Simulation summary

PBEsol run on TaCu3Se2S2 [No. 35] finished: D_calc = 5.922 g/cm³, mean nearest-neighbour distance = 2.341 Å, lattice parameter along the a axis = 7.655 Å, length of lattice vector b = 7.912 Å, unit-cell edge length c = 5.497 Å, average bond length from S to its 4 closest atoms = 2.310 Å
PBEsol run on YScO3 [No. 12] finished: computed bandgap = 3.78 eV [measured: YScO3 (phase not stated): band gap = 5.8 eV (film, co-sputtered on Ge)]
PBE run on PdBeF6 [No. 148] finished: Θ_D (elastic) = 455.7 K
r2SCAN run on BiY3Cl12 [No. 229] (remark: doubtful) finished: hole eff. mass (directional harmonic avg.) = 2.075 mₑ
PBE+D3(BJ) run on InAlSe2Te [Cm], sheet, 1 layer finished: formation enthalpy = -0.43 eV atom⁻¹
PBE+D3(BJ) run on CdI2-type HfSe2, sheet, layer count 1 finished: formation enthalpy = -1.23 eV atom⁻¹
PBE run on (001)-oriented ZrSi2 surface [No. 70], d_slab = 4.5 Å finished: computed bandgap = 0.00 eV [measured: bulk ZrSi2 (phase not stated): band gap = 0 eV (metallic, no gap)]
r2SCAN run on ordered Mg0.5Hg0.5Te [No. 160], neutral Te vacancy (V_Te) (next to 1 Hg and 3 Mg), 28-atom supercell, referenced to the pure elements finished: formation enthalpy = 2.31 eV
PBEsol run on NiCoHfSi2 [No. 119], neutral Hf vacancy (V_Hf), calculated in a cell of 25 atoms finished: mean radial shift ⟨Δr⟩ of the defect's first neighbours (negative if inward) = -0.002 Å, maximum displacement of a host atom from its unrelaxed position = 0.076 Å
MACE-MPA-0 (machine-learned potential) run on NbNi3 [Pmmn], Ta substituting for Nb, 1 in 8 finished: substitutional energy = -0.26 eV
PBE run on (010)-oriented ordered Si0.75Ge0.25 surface [No. 44], 6.4 Å slab, dangling bonds saturated with H finished: computed bandgap = 0.91 eV
PET-OMAD-S (machine-learned potential) run on Pb3CdSe4 [No. 221] (remark: doubtful: the cell and its end members may not have kept one structure) finished: alloy formation enthalpy from the Fm-3m parent compounds PbSe and CdSe = 35.81 meV atom⁻¹
PBEsol run on ordered Ta0.5Nb0.5C [No. 123], neutral Nb-on-Ta antisite (Nb_Ta), calculated in a cell of 32 atoms finished: density of electronic states g(E) within roughly 0.4 eV on either side of the Fermi level = 0.339 states/eV per atom
MACE-MPA-0 (machine-learned potential) run on Sr7Ca [Fm-3m] finished: bulk modulus = 13 GPa
r2SCAN run on CaCl2 [No. 225], neutral Cl vacancy (V_Cl), calculated in a cell of 24 atoms finished: computed widest gap in the density of states around E_F = 4.219 eV, computed occupied-unoccupied gap = 0.810 eV [measured: undoped CaCl2 (Pnnm): band gap = 10.5 eV (single crystal, XPS and quantum yield)]
r2SCAN run on Sc4COCl4, sheet finished: density of electronic states g(E) within roughly 0.4 eV on either side of the Fermi level = 0.266 states/eV per atom
r2SCAN run on (110)-oriented Ni2Co3Ru surface [No. 47], d_slab = 4.1 Å (remark: doubtful: it includes the strain energy of another functional's geometry) finished: surface formation energy = 2.13 J/m2
HSE06 run on As2Se3 [No. 166], sheet, 2 monolayers finished: computed bandgap = 0.85 eV [measured: bulk As2Se3 (amorphous): optical gap = 1.7 eV (optical absorption edge)]
r2SCAN run on TlLi3Te3 [No. 221], Sn-on-Tl substitution (Sn_Tl), site fraction 1/4 finished: lattice parameter along the a axis = 5.986 Å, avg. dopant–NN distance (6 neighbors) = 2.906 Å, volumetric strain based on volume per atom = -0.568 %
SevenNet-0+D3(BJ) (machine-learned potential) run on Nb6AsP5 [No. 5] finished: isotropic shear modulus μ (Hill approximation) = 72.13 GPa, isotropic Young's modulus in the Voigt–Reuss–Hill (VRH) scheme = 191.9 GPa
WC run on (100)-oriented D022 Al3V surface, d_slab = 7.5 Å (remark: doubtful: it includes the strain energy of another functional's geometry) finished: surface formation energy = 2.06 J/m2
PBE run on Heusler LiAg2In [Fm-3m], Mn substituting for Li, 1 in 8 finished: density of electronic states g(E) within roughly 0.4 eV on either side of the Fermi level = 0.316 states/eV per atom, near-E_F spin polarization = -8.59 %, M_tot per cell = 4.2 Bohr magnetons, largest single-site spin moment (m_max) = 4.148 Bohr magnetons
optB88-vdW run on PtPBr [No. 156], sheet, 2 monolayers (remark: doubtful: it includes the strain energy of another functional's geometry) finished: energy of cleavage = 0.32 J/m2
PBE run on (100)-oriented GaIn2As3 surface [No. 44], d_slab = 6.4 Å finished: ionization potential = 4.93 eV
PBEsol run on (11-20)-oriented Ag2Ba2CS surface [No. 187], d_slab = 6.4 Å finished: density of electronic states g(E) within roughly 0.2 eV on either side of the Fermi level = 0.597 states/eV per atom
PBE run on Zr2Hf2S5Se3, sheet finished: electron affinity = 5.22 eV
RPBE run on Sn2Cd2SSe3 [No. 160], neutral Sn vacancy (V_Sn) (next to 6 Se), 32-atom supercell, referenced to the pure elements (remark: doubtful: it includes the strain energy of another functional's geometry) finished: formation enthalpy = -0.33 eV
PBEsol run on (010)-oriented Ta2O5 surface [No. 59], d_slab = 19.7 Å (remark: doubtful: it includes the strain energy of another functional's geometry) finished: surface formation energy = 0.80 J/m2
r2SCAN run on (010)-oriented NbTiZrN3 surface [No. 44], d_slab = 6.6 Å finished: surface formation energy = 1.48 J/m2
PBEsol run on (001)-oriented Pt4Ru surface [No. 71], d_slab = 13.8 Å finished: density of electronic states g(E) within roughly 0.2 eV on either side of the Fermi level = 1.126 states/eV per atom
PBE run on LiCoO2 [P4/mmm], (110) surface, 6.3 Å film finished: magnetic moment per atom = 0.61 μB/atom
PBE run on (101)-oriented CuAl2-type Fe2B surface, d_slab = 8.0 Å (remark: doubtful: it includes the strain energy of another functional's geometry) finished: surface formation energy = 2.67 J/m2